Calculated properties

Calculations on a vacancy of La in hexagonal La2O3 (P-3m1) (charge -3) with r²SCAN yield a Bader partial charge q on one lanthanum atom lying 3.8 Å from the defect center of 2.06 e, a 4-atom average of the La net atomic charge (Bader) at 3.9 Å from the defect center of 2.06 e and a Bader partial charge q on one lanthanum atom lying 5.5 Å from the defect center of 2.07 e. With binary-encounter-Bethe (BEB) theory on Hartree-Fock orbitals with an ωB97M-V threshold, we obtain for gaseous GaMe(OiPr) (name: isopropoxo(methyl)gallium) (remark: not checked against measurements) a total ionization cross section at an incident electron energy of 8 eV of 0.0891 Å², a total ionization cross section at an incident electron energy of 10 eV of 0.381 Å², a total ionization cross section at an incident electron energy of 12 eV of 0.749 Å², a total ionization cross section at an incident electron energy of 15 eV of 1.90 Å², a total ionization cross section at an incident electron energy of 20 eV of 5.20 Å² and a total ionization cross section at an incident electron energy of 30 eV of 10.1 Å². With harmonic transition-state theory on RPBE//rev-vdW-DF2, we obtain for TiCl₄* + H* → TiCl₃* + HCl* on the Si-terminated C49-TiSi₂(021) surface (lattice parameters a < c < b) (remark: the path may rise further; only an estimate, as no saddle converged) a log10 of the forward rate constant in s⁻¹ at 200 °C, per site at unit coverages of 2.3, a log10 of the forward rate constant in s⁻¹ at 300 °C, per site at unit coverages of 4.2 and a log10 of the forward rate constant in s⁻¹ at 400 °C, per site at unit coverages of 5.6. Calculations on cyclic CH₂CH₂CH₂CH₂CH₂ adsorbed on the Si-terminated TiSi(210) surface (lattice parameters b < c < a) with rev-vdW-DF2 yield a longest intra-adsorbate C-C bond length of 1.55 Å. Calculations on tricarbonyl(trimethylenemethane)ruthenium adsorbed on a full inhibitor layer of 3-hexyne (bound by hexyne + H* → C6H11*; 2.7 per nm²), less one molecule per cell, on native oxide of molybdenum, modeled as amorphous MoO₃ with 4.1 OH per nm² (10 Pa gas pressure, 1.46 nm² cell) with transition-state theory on HSE06-D3(BJ)//r2SCAN+rVV10 (remark: not checked against measurements; one patch of a glass that a learned potential made; with estimated vibrations) yield a log10 of the equilibrium fractional coverage by the intact molecule at 250 °C, ignoring reactions of -6.6. With HSE06 on r2SCAN geometries, we obtain for a Ga atom (bonded to 4 O; 2.88 Å from the defect) at interstitial H (charge -1; as a hydroxyl; nearest metals Zn at 2.3 Å, Zn at 2.4 Å, Ga at 2.6 Å, Ga at 2.6 Å and Ga at 2.9 Å) in amorphous gallium-zinc oxide (1:2 Ga:Zn) (remark: such values missed their lab check; a learned potential made the glass; metals trap two of the electrons, and in HSE06 such forms are almost never as stable as charge +1) a ⁷¹Ga QCC (C_Q) of -24.1 MHz. With PBEsol on r2SCAN+rVV10 geometries, we obtain for a (112̄0) slab in vacuum with 10 cation layers cleaved from bulk wurtzite GaN (space group P6_3mc) (1 HCl adsorbed on each surface per 29 Å² cell) (remark: not checked against measurements; sensitive to the arrangement of H) a size of the vacuum-level shift from one face to the other of 0.00 eV. With LAK on r2SCAN geometries, we obtain for a Zn atom (bonded to 5 O at 1.93 to 2.18 Å) in amorphous oxide with a metal composition of In:Ga:Zn = 3:2:1 (sample 2, generated by quenching, no defect introduced) (remark: such values missed their lab check; a learned potential made the glass) a nuclear quadrupole coupling constant C_Q of ⁶⁷Zn of 26.3 MHz. Calculations on the reaction Ba* + 2 F* + CH4(g) → Ba vacancy + BaF(CH3)(g) + HF(g) at a top Ba atom (originally bonded to 7 F) on BaF₂(111) surface (1.48 nm² surface cell) with r2SCAN+rVV10 (remark: this method missed its lab check on which materials etch) yield an overall reaction energy per removed atom of 8.90 eV. With rev-vdW-DF2, we obtain for CNH* → NH* + C* on Co/Si-terminated CoSi₂(110) a C-N bond length in the transition state (breaking bond) of 2.08 Å, a ν‡ (magnitude of the imaginary frequency, fixed slab) of 349 1/cm, a net charge on the adsorbate at the saddle point (Bader partitioning) of -2.73 e and a ZPVE correction to the forward barrier height of 0.01 eV. With unimolecular rate theory on r2SCAN-D4//PBE0-D3(BJ), we obtain for gaseous SiCl3OC(CH3)(CHC(CH3)(O)) (10 Pa in 100 Pa of N2) (remark: the same calculation in ωB97M-V missed its lab check on main-group rates; faster routes may be missing) a decadic logarithm of the overall unimolecular decomposition rate by single-step reactions, in s⁻¹, at 100 °C of -26.5, a decadic logarithm of the overall unimolecular decomposition rate by single-step reactions, in s⁻¹, at 200 °C of -17.6, a decadic logarithm of the overall unimolecular decomposition rate by single-step reactions, in s⁻¹, at 300 °C of -11.5, a decadic logarithm of the overall unimolecular decomposition rate by single-step reactions, in s⁻¹, at 400 °C of -6.9 and a temperature at which the total single-step unimolecular decomposition rate constant reaches 0.01 s⁻¹ of 550 °C. Calculations on one Nb atom on free-standing graphene with a trivacancy (relaxed adsorption geometry) with r2SCAN+rVV10 yield a net Bader charge of Nb of 1.74 e, a Hirshfeld-partitioned spin magnetization on Nb of 0.85 μ_B, a N↑ − N↓ of 1 μ_B and a distance of closest approach between Nb and C atoms of 2.03 Å. With r2SCAN+rVV10, we obtain for the reaction HCOOH → CHO2* + H* on amorphous Al₂O₃ with 7.2 OH/nm² (1.11 nm² supercell) (remark: not checked against measurements; one patch of a glass that a learned potential made; the slab has a lower form) a ΔEr for forming the adsorbed products from the non-interacting reactants of -1.43 eV. With ωB97M-V//ωB97X-D3(BJ), we obtain for dissociative electron capture by gaseous Pb(OH)₄ to form the Pb(OH)₃⁻ anion and neutral OH (remark: not checked against measurements) a thermochemical threshold at 0 K of -1.19 eV. With LDA, we obtain for Ge-doped m-Hf₀.₅Zr₀.₅O₂ (P21/c), 6.25 cat% Ge (zero pressure, one Hf₁₅Zr₁₅Ge₂O₆₄ SQS) (remark: not checked against measurements) a theoretical energy gap (counting any defect levels) of 3.46 eV. With r2SCAN on HSE06 geometries, we obtain for a copper–vacancy defect pair (Cu_{Zn}–Va_{O}) in zinc oxide (charge +2, spin 1/2, about Cs symmetry, nucleus: Zn with 4 O at 1.94 to 2.02 Å, 2.89 Å from the atom with the most spin, mean of 2 alike) (remark: the isotropic part lacks core polarization) an isotropic part of the zinc-67 hyperfine coupling of -2.13 MHz and a ⁶⁷Zn anisotropic hyperfine constant b (A∥ = a + 2b) of -0.28 MHz. Calculations on gaseous SiH(NH2) (name: amidohydridosilicon) with r2SCAN-D4//ωB97X-D3(BJ) (remark: not checked against measurements) yield an IP_vert of 8.60 eV and an adiabatic ionization potential of 8.23 eV. Calculations on Ta–N bond scission in TaO(OH)₂-NHTaO(OH)₂ (oxidized Ta nitride surface cluster) by aqueous HF in the presence of H₃O⁺ (via initial addition of the incoming ligand to the metal, 1 M etchant as a preformed complex, 3 added explicit waters) with ωB97M-V/C-PCM//B3LYP-D4 (remark: this method missed its lab check; the change with temperature is unreliable; the metal has fewer neighbors than in many solids, so may react far more easily than its film; the metal may hold too few waters; ωB97M-V's barriers on metals are below measured ones; forms with a further bridge, which can be much lower, were left out) yield a log10 of the Eyring rate constant per bond (s⁻¹) at 80 °C and 1 M preassociated etchant of 3.4. With CCSD(T)//ωB97X-D3(BJ), we obtain for Pt(CO)₂⁻ formation by electron attachment to gas-phase PtCl(CO)₂ with loss of a neutral chlorine atom (remark: not checked against measurements) a thermochemical threshold at 0 K of 1.10 eV. Calculations on the reaction [C5H14NSi]* + HfCl4 → Cl* + [C5H14NSi]HfCl3* at a full inhibitor layer of (dimethylamino)trimethylsilane (bound by SiMe3(NMe2) → SiC5H14N* + ½ H2; 2.0 per nm²) on Co(0001) (clean surface) (1.47 nm² supercell) with rev-vdW-DF2//r2SCAN+rVV10 (remark: not checked against measurements) yield a ΔEr for forming the adsorbed products from the non-interacting reactants of -1.82 eV. With LAK on r2SCAN geometries, we obtain for an In atom (bonded to 5 O; 3.03 Å from the defect) at an O vacancy holding two H (charge +2; as one H on metal and a hydroxyl; the missing O was bonded to 1 In, 1 Ga and 2 Zn; nearest metals Zn at 1.7 Å, Ga at 2.0 Å, Zn at 2.1 Å, In at 3.0 Å and Ga at 3.4 Å) in amorphous oxide with a metal composition of In:Ga:Zn = 3:1:2 (remark: such values missed their lab check, which had only other elements; a learned potential made the glass; includes a lasting rearrangement of the glass) a QCC C_Q for In-115 of 388 MHz. With PBEsol ΔSCF on r2SCAN geometries, we obtain for a nitrogen interstitial defect (Nᵢ) in quartz (silica) (P3₂21) (charge -1, atom: Si with 3 O at 1.62 to 1.63 Å and 1 N at 1.70 Å, 1.7 Å from the defect) (remark: such values missed their lab check; the frozen core may make Si's shifts 10 to 20% too large) a Si 2p binding energy shift with respect to the pristine bulk of -1.32 eV. With ωB97M-V//ωB97X-D3(BJ), we obtain for gaseous YI3 (name: yttrium triiodide) (remark: not checked against measurements; probably a little low, as the bonds to iodine come out too short) a vertical electron affinity (VEA) of 1.63 eV and a VDE (anion) of 1.84 eV. Calculations on the reaction 1/4 TiSi2(s) + Ti(CH3)Cl3(g) → 1/2 SiC(s) + 1/2 TiC(s) + 3/4 TiCl4(g) + 3/2 H2(g) with r2SCAN+rVV10//rev-vdW-DF2 (remark: this method missed its lab check, putting depositions too far uphill) yield a ΔE_rxn (electronic) of -0.39 eV, a ΔG_rxn (200 °C, each gas at 1 bar) of -1.12 eV, a ΔG_rxn (300 °C, each gas at 1 bar) of -1.22 eV and a ΔG_rxn (400 °C, each gas at 1 bar) of -1.32 eV. With B2GP-PLYP-D3(BJ)//ωB97X-D3(BJ), we obtain for the gas-phase dissociative ionization e⁻ + MoCl(PMe3) → MoCl⁺ + PMe3 + 2 e⁻ (remark: not checked against measurements) a thermochemical threshold at 0 K of 9.82 eV. With PW6B95-D3(BJ)//ωB97X-D3(BJ), we obtain for the gas-phase ZrF₄ + Si₂H₆ ligand-exchange product complex before dissociation into ZrHF₃ and SiH₃SiH₂F (total electron spin 0) (remark: not checked against measurements) a ΔH_298 with respect to the isolated reactants of 59.4 kJ mol⁻¹. With RPBE//rev-vdW-DF2, we obtain for the reaction Ru(Me-amd)2(CO)2(g) + 6 Al(CH3)3(g) → RuAl6(s) + 2 CH3CHNCH3(g) + CH2NH(g) + HCN(g) + 2 CO(g) + 18 CH3(g) (Me-amd: N,N'-dimethylacetamidinate) (remark: this method missed its lab check, putting depositions too far uphill) a ΔE_rxn (electronic) of 31.30 eV, a ΔG_rxn (200 °C, each gas at 1 bar) of 18.34 eV, a ΔG_rxn (300 °C, each gas at 1 bar) of 16.04 eV and a ΔG_rxn (400 °C, each gas at 1 bar) of 13.77 eV. With r2SCAN+rVV10, we obtain for cerium-doped ZrO₂ in the monoclinic P21/c structure (12.5% of cation sites, layer-by-layer filling of adjoining cation planes perpendicular to the ferroelectric phase's a axis) (fully relaxed Zr₂₈Ce₄O₆₄ supercell) a short lattice constant of the pseudocubic cell of 5.181 Å, a median of the three pseudocubic lattice parameters of 5.270 Å and a longest cell edge in the pseudocubic setting of 5.319 Å. Calculations on the etch step (*Si)SiF3 + F(g) → *Si• + SiF4(g) (F• breaking the last Si-Si back bond; once the site has reacted with 2 HF) on Si(100)-(2×1):H with one H on each dimer atom (1.18 nm² surface cell) with r2SCAN+rVV10 (remark: this method missed its lab check on barriers; its electronic state is in doubt; no saddle was found; semilocal DFT tends to lower or remove radicals' barriers) yield a maximum energy climb along the path through desorption, from any state to a later one of 0.30 eV. With LDA, we obtain for perovskite SrHfO3 with 1 Al for Hf and 1 interstitial H in 8 formula units (lowest arrangement found, stress-free, space group P1, pseudocubic axes a ≤ b ≤ c, single domain at 0 K and fixed strain) (remark: the same calculation in r2SCAN+rVV10 missed its lab check; the cell is polar, so this may be a frozen ferroelectric's response) a mean static dielectric constant ε0 of 31.5, a static dielectric tensor component εaa of 29.5, a static dielectric constant along b of 31.6 and a total (ionic + electronic) dielectric constant in the c direction of 33.4. With ωB97M(2) with measured sublimation enthalpies, we obtain for the reaction 2 MoOCl3(g) + 4 HI(g) → Mo(s) + MoO2Cl2(g) + 2 I2(g) + 4 HCl(g) (remark: the same calculation in ωB97M-V missed its lab check) an enthalpy of reaction at 298 K of -0.02 eV. Calculations on the gas-phase reaction CH3CH2SH + Si(NH2)4 → NH3 + Si(NH2)3(SCH2CH3) (second reactant: a molecular model of an amino group; surface modeled: silicon nitride) with transition-state theory with Eckart tunneling on PW6B95-D3(BJ)//ωB97X-D3(BJ) (remark: not checked against measurements; part of the path wasn't followed, so the barrier may be higher) yield a log10 of the high-pressure-limit rate constant (cm³ molecule⁻¹ s⁻¹) at 100 °C of -26.0, a log10 of the high-pressure-limit rate constant (cm³ molecule⁻¹ s⁻¹) at 200 °C of -23.7, a log10 of the high-pressure-limit rate constant (cm³ molecule⁻¹ s⁻¹) at 300 °C of -22.2 and a log10 of the high-pressure-limit rate constant (cm³ molecule⁻¹ s⁻¹) at 400 °C of -21.1.